First-principles data

With r2SCAN meta-GGA, we obtain for Li replacing Ga complexed with O replacing N (Li_Ga–O_N) in GaN (gallium nitride) (net spin 2 μB at charge +1 and 1 μB at charge 0) (remark: the carrier changes its orbital on the way; one charge would lose its carrier to a band; from an extrapolated curve; such barriers missed their lab check, and real ones can be far lower) an activation barrier for capture of a hole at charge 0, Marcus model of 0.12 eV.
With harmonic transition-state theory on rev-vdW-DF2, we obtain for the dissociation of SiH3CH3* into SiH2CH3* and H* on the Si-terminated C54 TiSi2(111) surface precovered with 10.3 Cl atoms/nm² (1.36 nm² cell) (remark: this method missed its lab check on clean surfaces' barriers; the layer has a lower arrangement that the search missed; the barrier may be too high, as the path starts above the reactants' lowest state; the surface itself rearranges; counts from the reactant's rearranged layer; the top may be too high, as its layer is in a higher form than the reactant's; may include a further rebuilding of the surface) a log10 of the reactive sticking probability at 300 °C, assuming no blocking by the layer of -14.5.